Formula, Symmetry, System, Theory, Remark, Formation energy with the Fermi level at midgap [eV]
ScAl3C3, P63/mmc, "Al_i, growth conditions most conducive to defect formation", r2SCAN with HSE06 band edges, further charges may be stable, 2.22
La3InO6, Cmc21, "Sn on In's site, in the growth that favours it most", r2SCAN with HSE06 band edges, -, -0.39